DFT results

We ran r²SCAN+rVV10 on the reaction Hf-N-H* + BCl3 → Hf-N-BCl2* + HCl (next cycle's ligand exchange; following N-H* + HfCl4 → N-HfCl3* + HCl and then N-HfCl3* + NH3 → N-HfCl2(NH2)* + HCl and then N-HfCl2(NH2)* + NH3 → N-HfCl(NH2)2* + HCl and then N-HfCl(NH2)2* + NH3 → N-Hf(NH2)3* + HCl; the grafted Hf is bonded to one N and two NH2 of the surface) on β-phase Si3N4(0001) with surface group densities of 6.0 nm⁻² (NH2) and 6.0 nm⁻² (NH) (1.50 nm² slab cell) and found that its formed B-N bond length in the final state (FS) is 1.46 Å.
We ran r²SCAN+rVV10 on the reaction N-H* + BCl3 → N-BCl2* + HCl (first ligand exchange) on NH2/H-terminated AlN(10-10) (one NH2 per surface Al, one H per surface N) (periodic cell with a 0.93 nm² cross section) and found that its equilibrium length of the product's newly created B-N bond is 1.38 Å.